Relaxed structures from a DFT study of Co on Ga's site at the threading edge (a-type) dislocation in GaN (P63mc)

They can include metastable forms and reference structures, such as a clean host or a free molecule. Learned potentials proposed many of the starting structures, and made any amorphous part.

The defect in the dipole's cell (CoGa339N340, charge +2, net moment 4 μB), relaxed in r2SCAN:
680
Lattice="27.1054 0 -0.0001 1.511 27.6512 -0.0001 0 0 10.3674" pbc="T T T"
Ga 22.86 1.603 -0.001
Ga 26.247 1.749 0
Ga 12.82 1.765 0
Ga 2.556 1.928 0
Ga 9.426 1.941 0
Ga 5.996 2.106 0
Ga 4.132 4.71 0.011
Ga 7.857 4.729 0.011
Ga 21.075 9.762 -0.001
Ga 24.169 9.841 0
Ga 27.198 10.041 0.002
Ga 11.894 10.132 0.001
Ga 3.005 10.39 0.001
Ga 8.978 10.434 0.001
Ga 5.99 10.627 -0.001
Ga 19.518 12.528 -0.001
Ga 22.582 12.549 0
Ga 25.59 12.758 -0.001
Ga 1.442 13.061 -0.001
Ga 10.53 13.131 -0.001
Ga 4.448 13.286 0.002
Ga 7.519 13.307 0.002
Ga 15.082 15.664 -0.001
Ga 26.977 15.768 0
Ga 12.084 15.867 0
Ga 2.891 15.983 0.002
Ga 9.051 16.025 0.002
Ga 5.969 16.067 0.001
Ga 16.74 18.417 0.003
Ga 25.321 18.479 0.002
Ga 13.708 18.608 0.002
Ga 1.263 18.688 0.003
Ga 4.373 18.801 0.002
Ga 7.508 18.821 0.001
Ga 10.63 18.751 0.001
Ga 23.172 21.131 0.003
Ga 12.349 21.448 -0.001
Ga 2.646 21.49 0
Ga 9.122 21.542 -0.001
Ga 5.89 21.558 -0.001
Ga 21.032 23.712 0.003
Ga 17.532 23.895 0.003
Ga 24.537 23.914 0.007
Ga 14.148 24.076 0
Ga 27.943 24.1 0.002
Ga 4.195 24.24 0
Ga 10.812 24.224 -0.001
Ga 7.507 24.281 -0.001
Ga 19.345 26.498 0
Ga 22.719 26.5 0.001
Ga 15.942 26.66 0.002
Ga 26.137 26.664 0.003
Ga 2.441 26.838 0.001
Ga 12.555 26.835 0
Ga 5.834 26.986 0
Ga 9.177 26.985 0
N 5.207 7.796 1.935
N 6.785 7.808 1.936
N 17.975 9.808 1.943
N 21.079 9.768 1.943
N 24.175 9.849 1.943
N 14.903 9.954 1.946
N 11.874 10.146 1.945
N 27.215 10.051 1.944
N 3.036 10.379 1.927
N 8.942 10.422 1.927
N 5.988 10.656 1.912
N 19.524 12.543 1.934
N 22.576 12.564 1.935
N 16.506 12.705 1.94
N 25.58 12.774 1.939
N 13.511 12.919 1.943
N 1.433 13.071 1.937
N 10.534 13.14 1.938
N 4.436 13.3 1.932
N 7.527 13.32 1.932
N 21.036 15.253 1.917
N 18.059 15.429 1.932
N 24.01 15.468 1.931
N 15.093 15.69 1.943
N 26.963 15.787 1.941
N 12.094 15.885 1.942
N 2.879 15.996 1.94
N 9.061 16.037 1.94
N 5.968 16.074 1.94
N 19.612 18.088 1.907
N 22.431 18.098 1.906
N 16.722 18.443 1.942
N 25.332 18.496 1.941
N 13.702 18.624 1.944
N 1.267 18.698 1.944
N 4.375 18.804 1.945
N 7.511 18.823 1.945
N 10.632 18.759 1.945
N 23.319 21.18 1.941
N 19.52 1.531 1.964
N 16.191 1.587 1.964
N 22.858 1.573 1.965
N 12.819 1.741 1.965
N 26.25 1.721 1.965
N 2.56 1.904 1.968
N 9.422 1.92 1.968
N 5.995 2.082 1.977
N 17.879 4.276 1.958
N 21.165 4.261 1.958
N 24.475 4.331 1.96
N 14.583 4.37 1.96
N 0.734 4.49 1.966
N 11.24 4.533 1.966
N 4.171 4.703 1.979
N 7.816 4.723 1.98
N 19.523 7.003 1.951
N 22.737 7.024 1.952
N 16.318 7.071 1.952
N 25.963 7.139 1.953
N 13.114 7.212 1.954
N 2.102 7.358 1.952
N 9.883 7.413 1.952
N 18.767 21.115 1.952
N 15.549 21.294 1.951
N 26.531 21.336 1.952
N 12.34 21.444 1.953
N 2.659 21.48 1.953
N 5.894 21.549 1.953
N 9.122 21.535 1.953
N 21.027 23.655 1.984
N 17.537 23.863 1.971
N 24.537 23.889 1.973
N 14.15 24.054 1.962
N 27.943 24.073 1.963
N 4.193 24.218 1.961
N 10.815 24.205 1.96
N 7.508 24.263 1.96
N 19.349 26.463 1.971
N 22.712 26.463 1.972
N 15.947 26.628 1.966
N 26.135 26.63 1.967
N 2.439 26.807 1.965
N 12.559 26.808 1.964
N 5.83 26.961 1.967
N 9.182 26.962 1.967
Ga 17.848 0.678 2.592
Ga 21.192 0.677 2.592
Ga 14.475 0.821 2.592
Ga 24.583 0.819 2.593
Ga 0.885 0.992 2.595
Ga 11.088 0.996 2.594
Ga 4.307 1.161 2.594
Ga 7.683 1.163 2.593
Ga 16.216 3.436 2.591
Ga 19.519 3.38 2.591
Ga 22.83 3.42 2.591
Ga 12.884 3.582 2.593
Ga 26.183 3.557 2.594
Ga 2.478 3.737 2.602
Ga 9.504 3.756 2.601
Ga 5.996 3.952 2.608
Ga 17.906 6.119 2.591
Ga 21.135 6.102 2.591
Ga 14.684 6.213 2.591
Ga 24.375 6.17 2.591
Ga 0.526 6.322 2.594
Ga 11.453 6.371 2.594
Ga 3.797 6.508 2.606
Ga 8.197 6.532 2.606
Ga 19.518 8.839 2.592
Ga 16.398 8.91 2.593
Ga 22.651 8.859 2.593
Ga 25.759 8.973 2.596
Ga 13.323 9.056 2.595
Ga 1.698 9.185 2.602
Ga 10.295 9.248 2.601
Ga 4.606 9.573 2.608
Ga 7.384 9.592 2.608
Ga 17.975 11.635 2.593
Ga 21.057 11.591 2.592
Ga 24.135 11.677 2.594
Ga 14.945 11.798 2.592
Ga 27.151 11.895 2.593
Ga 11.948 12.001 2.592
Ga 3.004 12.208 2.596
Ga 8.977 12.253 2.595
Ga 5.988 12.424 2.599
Ga 19.505 14.347 2.593
Ga 22.579 14.369 2.593
Ga 16.5 14.535 2.59
Ga 25.581 14.602 2.591
Ga 13.528 14.769 2.59
Ga 1.433 14.905 2.592
Ga 10.534 14.977 2.591
Ga 4.444 15.11 2.595
Ga 7.508 15.131 2.594
Ga 21.027 17.012 2.595
Ga 18.059 17.235 2.589
Ga 24.009 17.269 2.592
Ga 15.142 17.535 2.592
Ga 26.925 17.622 2.593
Ga 12.124 17.723 2.59
Ga 2.852 17.82 2.593
Ga 5.95 17.898 2.592
Ga 9.057 17.863 2.591
Ga 19.944 19.808 2.594
Ga 17.035 20.261 2.585
Ga 25.041 20.313 2.592
Ga 13.887 20.454 2.585
Ga 28.2 20.521 2.588
Ga 4.299 20.632 2.589
Ga 10.704 20.59 2.587
Ga 7.506 20.653 2.589
Ga 19.192 22.932 2.603
Ga 22.868 22.961 2.604
Ga 15.775 23.121 2.59
Ga 26.303 23.16 2.591
Ga 2.556 23.31 2.59
Ga 12.441 23.277 2.588
Ga 5.863 23.382 2.589
Ga 9.148 23.369 2.589
Ga 21.029 25.565 2.593
Ga 17.605 25.713 2.591
Ga 24.466 25.731 2.593
Ga 14.211 25.891 2.591
Ga 27.881 25.907 2.592
Ga 10.84 26.046 2.591
Ga 4.165 26.056 2.591
Ga 7.507 26.105 2.591
Co 22.375 19.776 2.656
N 17.91 6.125 4.544
N 21.129 6.11 4.544
N 14.705 6.215 4.543
N 24.353 6.178 4.543
N 0.455 6.32 4.543
N 11.527 6.363 4.543
N 3.572 6.489 4.529
N 8.428 6.511 4.529
N 19.515 8.837 4.536
N 16.4 8.902 4.536
N 22.646 8.857 4.536
N 13.337 9.04 4.537
N 25.747 8.963 4.536
N 1.668 9.163 4.536
N 10.329 9.222 4.537
N 4.542 9.538 4.511
N 7.451 9.556 4.512
N 17.966 11.625 4.531
N 21.057 11.586 4.531
N 24.144 11.666 4.531
N 14.936 11.78 4.534
N 27.161 11.878 4.533
N 11.941 11.978 4.536
N 3.005 12.193 4.526
N 8.978 12.237 4.527
N 5.989 12.377 4.517
N 19.499 14.339 4.523
N 22.589 14.361 4.523
N 16.494 14.524 4.528
N 25.591 14.592 4.529
N 13.519 14.747 4.535
N 1.443 14.89 4.531
N 10.524 14.96 4.532
N 4.451 15.087 4.528
N 7.5 15.109 4.529
N 21.036 17.002 4.503
N 18.086 17.24 4.515
N 23.989 17.28 4.517
N 15.157 17.519 4.537
N 26.913 17.612 4.535
N 12.127 17.71 4.537
N 2.85 17.809 4.536
N 5.947 17.889 4.536
N 9.052 17.852 4.536
N 20.248 19.857 4.523
N 21.806 19.86 4.511
N 17.153 20.251 4.54
N 24.93 20.306 4.547
N 13.92 20.451 4.545
N 28.168 20.522 4.546
N 4.289 20.636 4.544
N 10.711 20.591 4.544
N 7.504 20.657 4.544
N 17.845 0.698 4.559
N 21.195 0.699 4.559
N 14.471 0.848 4.556
N 24.584 0.85 4.556
N 0.887 1.026 4.558
N 11.085 1.025 4.558
N 4.313 1.2 4.564
N 7.676 1.2 4.564
N 19.519 3.396 4.552
N 22.83 3.441 4.552
N 16.215 3.453 4.552
N 12.886 3.6 4.553
N 26.18 3.581 4.554
N 2.474 3.762 4.564
N 9.509 3.777 4.564
N 5.996 4.022 4.58
N 19.216 22.939 4.572
N 22.85 22.96 4.572
N 15.792 23.128 4.558
N 26.29 23.17 4.559
N 2.55 23.329 4.553
N 12.446 23.291 4.552
N 5.861 23.399 4.551
N 9.148 23.384 4.55
N 21.031 25.581 4.569
N 17.607 25.738 4.558
N 24.464 25.755 4.56
N 14.211 25.916 4.556
N 27.88 25.937 4.557
N 4.168 26.088 4.557
N 7.506 26.13 4.556
N 10.836 26.073 4.557
Ga 4.881 7.718 5.1
Ga 7.115 7.735 5.101
Ga 16.188 1.613 5.183
Ga 19.52 1.555 5.183
Ga 22.86 1.602 5.183
Ga 26.247 1.749 5.184
Ga 12.82 1.765 5.183
Ga 2.555 1.926 5.185
Ga 9.427 1.938 5.185
Ga 5.996 2.108 5.184
Ga 17.88 4.291 5.18
Ga 21.162 4.278 5.181
Ga 24.466 4.349 5.18
Ga 14.591 4.383 5.179
Ga 0.71 4.501 5.18
Ga 11.264 4.539 5.178
Ga 4.124 4.721 5.189
Ga 7.865 4.74 5.189
Ga 19.521 7.008 5.18
Ga 22.72 7.029 5.18
Ga 16.332 7.072 5.179
Ga 25.912 7.14 5.18
Ga 13.166 7.208 5.178
Ga 1.946 7.348 5.186
Ga 10.043 7.4 5.185
Ga 17.972 9.799 5.183
Ga 21.074 9.763 5.183
Ga 24.166 9.842 5.185
Ga 14.91 9.942 5.182
Ga 27.194 10.042 5.185
Ga 11.898 10.133 5.184
Ga 3.008 10.38 5.183
Ga 8.974 10.423 5.182
Ga 5.99 10.587 5.173
Ga 19.518 12.529 5.186
Ga 22.581 12.551 5.186
Ga 16.496 12.688 5.183
Ga 25.589 12.759 5.184
Ga 13.503 12.898 5.182
Ga 1.442 13.061 5.183
Ga 10.53 13.13 5.183
Ga 4.449 13.276 5.184
Ga 7.517 13.297 5.184
Ga 21.038 15.234 5.192
Ga 18.051 15.41 5.185
Ga 24.021 15.452 5.188
Ga 15.081 15.664 5.184
Ga 26.978 15.768 5.185
Ga 12.084 15.867 5.184
Ga 2.892 15.98 5.185
Ga 9.05 16.022 5.185
Ga 5.969 16.064 5.185
Ga 19.641 18.069 5.2
Ga 22.42 18.086 5.195
Ga 16.736 18.417 5.191
Ga 25.325 18.478 5.193
Ga 13.707 18.608 5.186
Ga 1.265 18.687 5.188
Ga 4.374 18.8 5.185
Ga 7.508 18.82 5.184
Ga 10.629 18.75 5.185
Ga 18.832 21.13 5.195
Ga 23.226 21.147 5.181
Ga 15.582 21.289 5.183
Ga 26.499 21.338 5.188
Ga 12.347 21.448 5.182
Ga 2.65 21.49 5.183
Ga 9.122 21.541 5.182
Ga 5.891 21.558 5.183
Ga 21.031 23.711 5.203
Ga 17.527 23.903 5.193
Ga 24.544 23.922 5.194
Ga 14.147 24.077 5.185
Ga 27.946 24.102 5.186
Ga 4.196 24.24 5.184
Ga 10.811 24.224 5.183
Ga 7.507 24.28 5.183
Ga 19.345 26.498 5.185
Ga 22.719 26.5 5.186
Ga 15.942 26.661 5.185
Ga 26.139 26.665 5.187
Ga 2.441 26.838 5.185
Ga 12.555 26.834 5.184
Ga 5.835 26.986 5.183
Ga 9.177 26.984 5.183
N 19.52 1.531 7.147
N 16.191 1.587 7.148
N 22.858 1.573 7.149
N 12.818 1.743 7.148
N 26.251 1.722 7.149
N 17.88 4.276 7.142
N 21.165 4.261 7.142
N 24.475 4.331 7.144
N 14.583 4.37 7.144
N 0.734 4.49 7.148
N 11.239 4.532 7.149
N 19.523 7.004 7.135
N 22.737 7.025 7.136
N 16.319 7.071 7.137
N 25.962 7.139 7.139
N 13.114 7.211 7.139
N 2.104 7.356 7.145
N 9.882 7.41 7.145
N 17.975 9.81 7.128
N 21.079 9.771 7.127
N 24.174 9.852 7.128
N 14.903 9.953 7.13
N 11.874 10.145 7.13
N 27.215 10.05 7.128
N 3.036 10.378 7.114
N 8.942 10.422 7.114
N 5.988 10.658 7.09
N 19.526 12.552 7.12
N 22.574 12.573 7.12
N 16.504 12.703 7.124
N 25.582 12.772 7.123
N 13.509 12.917 7.127
N 1.434 13.069 7.122
N 10.534 13.139 7.122
N 4.436 13.3 7.115
N 7.527 13.321 7.115
N 21.037 15.282 7.108
N 18.05 15.426 7.117
N 24.02 15.467 7.118
N 15.088 15.686 7.127
N 26.969 15.784 7.125
N 12.091 15.883 7.126
N 2.882 15.995 7.123
N 9.06 16.036 7.123
N 5.969 16.074 7.124
N 19.575 18.105 7.1
N 22.484 18.121 7.095
N 16.701 18.443 7.128
N 25.356 18.499 7.128
N 13.692 18.623 7.128
N 1.278 18.698 7.128
N 4.379 18.804 7.129
N 7.511 18.823 7.129
N 10.628 18.759 7.128
N 18.598 21.153 7.117
N 23.455 21.173 7.109
N 15.504 21.298 7.135
N 26.569 21.341 7.138
N 12.325 21.446 7.135
N 2.671 21.482 7.136
N 5.897 21.55 7.136
N 9.118 21.536 7.136
N 14.143 24.06 7.146
N 27.95 24.078 7.147
N 4.196 24.22 7.144
N 10.812 24.207 7.144
N 7.508 24.265 7.144
N 15.943 26.634 7.15
N 2.441 26.81 7.149
N 12.557 26.811 7.148
N 2.561 1.906 7.153
N 9.421 1.922 7.153
N 5.995 2.083 7.161
N 4.171 4.705 7.161
N 7.816 4.726 7.161
N 5.214 7.797 7.152
N 6.779 7.809 7.153
N 21.029 23.642 7.173
N 17.52 23.884 7.156
N 24.55 23.898 7.157
N 19.35 26.462 7.155
N 22.713 26.462 7.156
N 26.137 26.633 7.151
N 5.831 26.963 7.151
N 9.181 26.963 7.151
Ga 19.914 19.93 7.682
Ga 22.143 19.946 7.673
Ga 17.85 0.677 7.775
Ga 21.192 0.675 7.775
Ga 14.473 0.825 7.776
Ga 24.583 0.821 7.777
Ga 0.886 0.995 7.778
Ga 11.087 0.999 7.777
Ga 4.307 1.162 7.776
Ga 7.682 1.164 7.776
Ga 16.216 3.437 7.774
Ga 19.519 3.38 7.775
Ga 22.83 3.42 7.775
Ga 12.882 3.583 7.776
Ga 26.184 3.558 7.776
Ga 2.482 3.742 7.781
Ga 9.501 3.762 7.78
Ga 5.996 3.955 7.782
Ga 17.906 6.119 7.774
Ga 21.135 6.103 7.774
Ga 14.684 6.213 7.774
Ga 24.375 6.17 7.774
Ga 0.53 6.323 7.771
Ga 11.449 6.371 7.77
Ga 3.825 6.523 7.773
Ga 8.17 6.546 7.774
Ga 19.518 8.841 7.776
Ga 16.399 8.911 7.777
Ga 22.651 8.861 7.777
Ga 25.759 8.974 7.778
Ga 13.323 9.055 7.777
Ga 1.7 9.183 7.78
Ga 10.293 9.246 7.78
Ga 4.611 9.558 7.762
Ga 7.38 9.576 7.762
Ga 17.977 11.639 7.776
Ga 21.057 11.596 7.776
Ga 24.134 11.681 7.777
Ga 14.944 11.796 7.776
Ga 27.153 11.893 7.776
Ga 11.947 12 7.775
Ga 3.007 12.206 7.774
Ga 8.975 12.25 7.774
Ga 5.988 12.422 7.773
Ga 19.509 14.363 7.775
Ga 22.577 14.384 7.775
Ga 16.497 14.533 7.774
Ga 25.584 14.601 7.775
Ga 13.525 14.766 7.774
Ga 1.437 14.903 7.775
Ga 10.532 14.975 7.774
Ga 4.445 15.109 7.777
Ga 7.508 15.131 7.776
Ga 21.037 17.073 7.759
Ga 18.053 17.239 7.773
Ga 24.017 17.281 7.772
Ga 15.132 17.531 7.775
Ga 26.936 17.62 7.777
Ga 12.118 17.721 7.774
Ga 2.858 17.819 7.776
Ga 5.952 17.898 7.775
Ga 9.055 17.862 7.775
Ga 16.989 20.264 7.779
Ga 25.074 20.315 7.778
Ga 13.865 20.455 7.77
Ga 28.217 20.521 7.774
Ga 4.304 20.632 7.773
Ga 10.697 20.59 7.771
Ga 7.505 20.653 7.772
Ga 19.165 22.921 7.779
Ga 22.9 22.936 7.777
Ga 15.767 23.122 7.77
Ga 26.313 23.16 7.773
Ga 2.559 23.311 7.773
Ga 12.437 23.278 7.771
Ga 5.864 23.383 7.773
Ga 9.147 23.37 7.772
Ga 21.031 25.555 7.775
Ga 17.601 25.722 7.777
Ga 24.469 25.733 7.778
Ga 14.208 25.895 7.775
Ga 27.883 25.91 7.777
Ga 10.839 26.048 7.774
Ga 4.166 26.058 7.775
Ga 7.507 26.106 7.774
N 17.845 0.699 9.742
N 21.196 0.7 9.742
N 14.471 0.848 9.74
N 24.585 0.85 9.74
N 0.889 1.028 9.742
N 11.084 1.028 9.742
N 4.314 1.201 9.747
N 7.676 1.201 9.747
N 19.519 3.396 9.735
N 22.831 3.441 9.736
N 16.214 3.454 9.736
N 12.884 3.601 9.737
N 26.182 3.582 9.737
N 2.48 3.77 9.747
N 9.503 3.786 9.747
N 17.908 6.125 9.727
N 21.13 6.111 9.727
N 14.7 6.215 9.727
N 24.358 6.178 9.727
N 0.467 6.317 9.724
N 11.515 6.36 9.724
N 3.63 6.498 9.718
N 8.368 6.52 9.719
N 19.515 8.837 9.72
N 16.397 8.902 9.72
N 22.648 8.856 9.72
N 13.332 9.039 9.72
N 25.752 8.962 9.719
N 1.68 9.163 9.719
N 10.317 9.222 9.72
N 4.563 9.557 9.689
N 7.432 9.576 9.689
N 17.965 11.624 9.714
N 21.058 11.585 9.714
N 24.146 11.665 9.715
N 14.935 11.78 9.718
N 27.165 11.876 9.717
N 11.938 11.976 9.72
N 3.011 12.194 9.708
N 8.973 12.238 9.708
N 5.989 12.395 9.696
N 19.499 14.337 9.705
N 22.591 14.358 9.706
N 16.494 14.523 9.714
N 25.591 14.592 9.714
N 13.519 14.747 9.719
N 1.444 14.889 9.715
N 10.523 14.96 9.716
N 4.45 15.093 9.712
N 7.501 15.114 9.712
N 21.04 16.999 9.676
N 18.088 17.239 9.704
N 23.987 17.281 9.704
N 15.158 17.519 9.721
N 26.913 17.612 9.72
N 12.127 17.71 9.722
N 2.849 17.811 9.72
N 5.947 17.892 9.72
N 9.053 17.853 9.72
N 20.256 19.845 9.732
N 21.816 19.856 9.716
N 17.16 20.254 9.742
N 24.909 20.306 9.74
N 13.921 20.452 9.733
N 28.163 20.523 9.734
N 4.287 20.637 9.729
N 10.712 20.592 9.729
N 7.504 20.658 9.728
N 22.848 22.954 9.749
N 15.792 23.129 9.74
N 26.287 23.17 9.742
N 2.549 23.329 9.737
N 12.446 23.292 9.736
N 5.861 23.4 9.734
N 9.148 23.385 9.734
N 17.607 25.737 9.746
N 24.463 25.753 9.746
N 14.211 25.917 9.74
N 27.88 25.938 9.741
N 4.168 26.088 9.741
N 7.506 26.131 9.739
N 10.836 26.074 9.74
N 5.996 4.025 9.762
N 19.216 22.934 9.752
N 21.031 25.583 9.751
Ga 19.651 18.083 10.347
Ga 22.413 18.106 10.345
Ga 16.188 1.613 10.366
Ga 19.52 1.555 10.366
Ga 17.88 4.291 10.364
Ga 21.162 4.278 10.364
Ga 24.466 4.349 10.364
Ga 14.59 4.383 10.363
Ga 0.712 4.498 10.365
Ga 11.262 4.536 10.364
Ga 19.521 7.007 10.364
Ga 22.722 7.029 10.364
Ga 16.33 7.071 10.363
Ga 25.916 7.139 10.363
Ga 13.162 7.208 10.362
Ga 1.946 7.346 10.365
Ga 10.044 7.398 10.365
Ga 4.797 7.804 10.356
Ga 7.198 7.823 10.356
Ga 17.971 9.799 10.366
Ga 14.908 9.941 10.366
Ga 16.495 12.687 10.366
Ga 13.502 12.897 10.366
Ga 21.039 15.236 10.362
Ga 18.053 15.411 10.365
Ga 24.018 15.455 10.364
Ga 18.883 21.111 10.365
Ga 15.59 21.29 10.363
Ga 26.484 21.337 10.365
